First-principles data

DFT-PBEsol gives KRb5Ag2Br4 (C2/m) (-1.5% uniaxial strain along [100]) a CBM effective mass of 0.67 m_e.